VNi6Bi (P4/mmm), ε_biax = -2% in the (001) plane
functional: SevenNet-0 (machine-learned potential)
lowest q = 0 optical phonon frequency ν_opt (minus sign if imaginary): 44.64 1/cm

Nb3Pt2 (I4/mmm)
functional: GGA-PBEsol
density of electronic states g(E) within roughly 0.2 eV on either side of the Fermi level: 0.701 states/eV per atom
VRH shear modulus G: 77.25 GPa
polycrystalline Young's modulus (Hill): 209.2 GPa
elastic tensor component C11: 426.4 GPa
elastic tensor component C12: 113.3 GPa
elastic tensor component C13: 162.0 GPa

MgCdSSe (P3m1), at 1 GPa
functional: r²SCAN+D4
mean clamped-ion dielectric constant: 4.819
long-wavelength index of refraction (isotropic average): 2.195

MgZnY (P-62m)
functional: HSE
density of electronic states g(E) within roughly 0.2 eV on either side of the Fermi level: 0.747 states/eV per atom

YZnGa5 (P4/mmm)
functional: r²SCAN
length of lattice vector a: 4.430 angstrom
unit-cell edge length c: 6.731 angstrom
mass density: 6.322 g/cm3
mean NN distance: 2.709 angstrom

LaMnSbO6 (P312), ε_biax = -1% in the (10-10) plane
functional: PBEsol+DMFT
maximum PM-phase persistent d-shell moment: 2.969 μ_B
largest instantaneous d-shell moment m_inst: 3.165 μ_B

InAl5N4As2 (R3), +2.4% biaxial strain in the (0001) plane
functional: GGA-PBEsol
static dielectric constant κ: 14.3

K2HSCl (P21/m)
functional: GGA-PBEsol
bulk modulus B: 16 GPa

Cd2Fe3Si (R-3m)
functional: r²SCAN
mass density: 7.908 g/cm3
mean NN distance: 2.549 angstrom
length of lattice vector a: 5.181 angstrom
unit-cell edge length c: 11.39 angstrom
avg. NN distance at the Fe site (12 neighbors): 2.719 angstrom

SrHOBr (P63mc)
functional: HSE
remark: without LO-TO splitting
ω_max(Γ): 3798 1/cm

Ti2Nb5 (R-3m)
functional: r²SCAN
remark: without LO-TO splitting
ω_max(Γ): 227 1/cm

Zr4V4Sn3Ge (I4mm)
functional: PET-MAD-S 1.6 (machine-learned potential)
polycrystalline transverse sound velocity: 2.582 km/s
Debye temperature Θ_D from the average sound velocity: 322.2 K